Calculations on an O atom (neighbours Ga at 1.86 Å (which has 5 O), Ga at 1.87 Å (3 O), Zn at 1.95 Å (5 O); 3.23 Å from the defect) at an O vacancy (charge 0; the missing O was bonded to 1 In, 2 Ga and 1 Zn; nearest metals Ga at 1.5 Å, Zn at 1.7 Å, Ga at 2.4 Å, In at 2.5 Å and In at 3.5 Å) in amorphous InGaZnO4 (cooled at 270 K/ps) (1 eV broadening, energy scale calibrated to ZnO's measured peak) with LAK with a full core hole on r2SCAN geometries (remark: such values missed their lab check; a learned potential made the glass) yield an oxygen K-edge XAS onset (0.25 Mb cross-section threshold) of 532.34 eV, a center of mass of the O K-edge XAS spectrum between 528 and 548 eV of 538.69 eV, an O K-edge XAS peak position (1st of 3 peaks) of 535.3 eV, an energy of the 2nd of 3 peaks in the O K-edge XANES of 539.5 eV and a photon energy at the 3rd of 3 O K-edge absorption maxima of 542.0 eV.
With r2SCAN with a full core hole, we obtain for an O atom (neighbours Zn at 1.92 Å (which has 4 O), In at 2.15 Å (5 O), In at 2.39 Å (6 O), In at 2.41 Å (6 O)) in amorphous indium zinc oxide with an atomic In:Zn ratio of 1:1 (defect-free, quenched sample 4, 1 eV broadening, energy scale calibrated to ZnO's measured peak) (remark: such values missed their lab check; a learned potential made the glass) an oxygen K-edge XAS onset (0.25 Mb cross-section threshold) of 531.21 eV, a center of mass of the O K-edge XAS spectrum between 528 and 548 eV of 538.05 eV, an O K-edge XAS peak position (1st of 3 peaks) of 533.3 eV, an energy of the 2nd of 3 peaks in the O K-edge XANES of 537.0 eV and a photon energy at the 3rd of 3 O K-edge absorption maxima of 539.0 eV.
Calculations on an O atom (neighbours In at 2.15 Å (which has 3 O), In at 2.17 Å (5 O), In at 2.19 Å (5 O), In at 2.37 Å (6 O); 2.45 Å from the defect) at an O vacancy (charge 0; the missing O was bonded to 3 In; nearest metals In at 1.5 Å, In at 1.9 Å, In at 2.6 Å, In at 3.0 Å and In at 3.5 Å) in In-Ga-Zn oxide (amorphous, 10:1:1 metal atomic ratio) (1 eV broadening, energy scale calibrated to ZnO's measured peak) with r2SCAN with a full core hole (remark: such values missed their lab check; a learned potential made the glass) yield an oxygen K-edge XAS onset (0.25 Mb cross-section threshold) of 531.27 eV, a center of mass of the O K-edge XAS spectrum between 528 and 548 eV of 538.11 eV, an O K-edge XAS peak position (1st of 3 peaks) of 533.5 eV, an energy of the 2nd of 3 peaks in the O K-edge XANES of 538.4 eV and a photon energy at the 3rd of 3 O K-edge absorption maxima of 547.0 eV.
Calculations on an O atom (neighbours Ga at 1.87 Å (which has 4 O), Zn at 1.98 Å (4 O), Zn at 1.99 Å (4 O), In at 2.54 Å (4 O); 3.35 Å from the defect) at an O vacancy (charge 0; the missing O was bonded to 2 In and 1 Ga; nearest metals Ga at 1.5 Å, In at 1.8 Å, In at 2.5 Å, Ga at 3.4 Å and Zn at 3.5 Å) in amorphous In-Ga-Zn oxide (In:Ga:Zn = 3:1:2) (1 eV broadening, energy scale calibrated to ZnO's measured peak) with r2SCAN with a full core hole (remark: such values missed their lab check; a learned potential made the glass) yield an oxygen K-edge XAS onset (0.25 Mb cross-section threshold) of 531.85 eV, a center of mass of the O K-edge XAS spectrum between 528 and 548 eV of 538.27 eV, an O K-edge XAS peak position (1st of 2 peaks) of 535.0 eV and an energy of the 2nd of 2 peaks in the O K-edge XANES of 544.7 eV.
Calculations on a random O atom in In-Ga-Zn oxide (amorphous, 4:1:1 metal atomic ratio) (defect-free) with r2SCAN with half a core hole (remark: such values missed their lab check; a learned potential made the glass) yield a mean O K-edge absorption onset over the 3 sites bonded to 3 In (cross-section threshold 0.25 Mb, 1 eV broadening, calibrated to the measured ZnO peak) of 531.06 eV, an average O K-edge NEXAFS onset energy (8 sites each bonded to 3 In and 1 Zn, 0.25 Mb cross-section criterion, 1 eV broadening, aligned using the experimental ZnO peak) of 531.62 eV, a mean O K-edge absorption onset over the 3 sites bonded to 4 In (cross-section threshold 0.25 Mb, 1 eV broadening, calibrated to the measured ZnO peak) of 531.17 eV, an O K-edge XAS centroid (528–548 eV, 1 eV broadening, calibrated to the measured ZnO peak, averaged over 32 sites) of 538.57 eV, a spectral centre of mass of the O K-edge absorption (528 to 548 eV, 1 eV smearing, calibrated using the measured peak of ZnO, minimum among 32 sites) of 537.87 eV and an O K-edge absorption centroid (528–548 eV, 1 eV broadening, calibrated to the measured ZnO peak, maximum over 32 sites) of 539.20 eV.
Calculations on an O atom (neighbours Ga at 1.76 Å (which has 3 O), In at 2.08 Å (5 O), Zn at 2.11 Å (4 O); 3.23 Å from the defect) at an O vacancy (charge +2; the missing O was bonded to 2 Ga and 2 Zn; nearest metals Zn at 2.4 Å, Ga at 2.4 Å, Zn at 2.5 Å, Ga at 3.0 Å and Zn at 3.1 Å) in amorphous In-Ga-Zn oxide (In:Ga:Zn = 1:3:6) (1 eV broadening, energy scale calibrated to ZnO's measured peak) with LAK with a full core hole on r2SCAN geometries (remark: such values missed their lab check; a learned potential made the glass) yield an oxygen K-edge XAS onset (0.25 Mb cross-section threshold) of 530.78 eV, a center of mass of the O K-edge XAS spectrum between 528 and 548 eV of 538.37 eV, an O K-edge XAS peak position (1st of 4 peaks) of 532.3 eV, an energy of the 2nd of 4 peaks in the O K-edge XANES of 534.7 eV, a photon energy at the 3rd of 4 O K-edge absorption maxima of 540.8 eV and an E$_{peak}$ (O K-edge XAS, peak 4 of 4) of 545.0 eV.
Calculations on the O atom (of those within 4 Å) whose 1s level changes most at an O vacancy (charge +2) in In-Ga-Zn oxide (amorphous, 1:3:2 metal atomic ratio) with LAK with a full core hole on r2SCAN geometries (remark: such values missed their lab check; a learned potential made the glass; some sites include a lasting rearrangement of the glass) yield an average oxygen K-edge X-ray absorption threshold of 16 sites, taken where the cross section reaches 0.25 Mb with 1 eV broadening and calibration against the measured peak of ZnO of 532.09 eV, an O K-edge onset (σ = 0.25 Mb, 1 eV broadening, calibrated to expt. ZnO peak, min. of 16 sites) of 531.23 eV, a max E$_{onset}$ of the O K edge (16 sites, σ$_{abs}$ = 0.25 Mb, broadening 1 eV, aligned to exp. ZnO peak) of 532.87 eV, an O K-edge onset std. dev. (1σ, 16 sites) of 0.45 eV, an average O K-edge NEXAFS onset energy (5 sites each bonded to 2 Ga and 1 Zn, 0.25 Mb cross-section criterion, 1 eV broadening, aligned using the experimental ZnO peak) of 531.86 eV and a mean O K-edge absorption onset over the 3 sites bonded to 3 Ga (cross-section threshold 0.25 Mb, 1 eV broadening, calibrated to the measured ZnO peak) of 532.31 eV.
Calculations on an O atom (neighbours In at 2.03 Å (which has 6 O), In at 2.07 Å (5 O), In at 2.08 Å (5 O)) in In-Ga-Zn oxide (amorphous, 4:2:3 metal atomic ratio) (defect-free, quenched sample 1, 1 eV broadening, energy scale calibrated to ZnO's measured peak) with LAK with a full core hole on r2SCAN geometries (remark: such values missed their lab check; a learned potential made the glass) yield an oxygen K-edge XAS onset (0.25 Mb cross-section threshold) of 531.41 eV, a center of mass of the O K-edge XAS spectrum between 528 and 548 eV of 538.63 eV, an O K-edge XAS peak position (1st of 3 peaks) of 533.0 eV, an energy of the 2nd of 3 peaks in the O K-edge XANES of 537.9 eV and a photon energy at the 3rd of 3 O K-edge absorption maxima of 540.2 eV.